Simulation summary

[LAK ΔSCF on r2SCAN geometries] InGaZnO4 in a low-density amorphous state at 4.75 g/cm³, O atom (neighbours Zn at 1.92 Å (which has 4 O), In at 2.00 Å (4 O), In at 2.08 Å (5 O); 2.39 Å from the defect) at an O vacancy (charge +2; the missing O was bonded to 3 In; nearest metals In at 2.4 Å, In at 2.6 Å, In at 2.9 Å, Zn at 3.1 Å and In at 4.0 Å) (remark: not checked against measurements; a learned potential made the glass; without the cell's charged background, about 0.2 eV higher per unit of positive charge): O 1s chemical shift in binding energy, referenced to the average of all O sites in the defect-free film = 0.44 eV
[DD-PBE0 on HSE06 geometries] α-quartz SiO2 in P3221, vacancy of O next to a vacancy of O, charge -1, spin 1/2, about C2 symmetry, nucleus: Si with 3 O at 1.66 to 1.68 Å and 1 Si at 2.53 Å, 2.53 Å from the atom with the most spin, mean of 2 alike (remark: the isotropic part lacks core polarization): isotropic HFCC of ²⁹Si = -551 MHz, anisotropic ²⁹Si hyperfine constant b (A∥ = a + 2b) = -20.4 MHz